First-principles data

crystal & symmetry & system & method & result \\
\hline
O4 S1 Te1 & Cc, No. 9 & yttrium incorporated on the tellurium sublattice (Y_Te) & the study of a defect (r2SCAN, against HSE06's band edges, with one trapped carrier's self-interaction removed) & defect formation energy (DFE) with EF at the center of the band gap, under defect-favoring growth conditions 1.64 eV \\
Be1 Ge2 N4 Zn1 & I4̄, No. 82 & - & r2SCAN+rVV10 & volume 10.2 A^3/atom \\